Simulation summary

At the EAM (force field) level, Ni3PdPtCo5 [Amm2, orthorhombic] shows a bulk modulus of 181 GPa.

At the MACE-MPA-0 (machine-learned potential) level, V3Mn4Si [Pmmm] shows a Hill-averaged shear modulus G_H of 108.3 GPa, a Young's modulus (Voigt–Reuss–Hill average) of 280.5 GPa, a polycrystalline Poisson's ratio ν (Hill average) of 0.295, a longitudinal sound speed in the polycrystalline material of 7.249 km s⁻¹, a polycrystalline transverse sound velocity of 3.910 km s⁻¹ and a Debye temperature from elastic constants of 571.8 K.

At the PET-MAD-S 1.6 (machine-learned potential) level, Al3AgTi [P3m1, trigonal] shows a bulk modulus of 98 GPa.

According to r²SCAN, Ga3Al2N3As2 [C2, monoclinic] ((001) biaxial strain, ε_∥ = +3%, ε_⊥ = 0) (remark: doubtful) has an orientationally averaged effective hole mass (harmonic average) of 0.295 m0.